Q: What does TASK give for LiAuAs2 [C2/m, #12]?
A: The hole mass (harmonic mean over directions) is 0.292 m_e.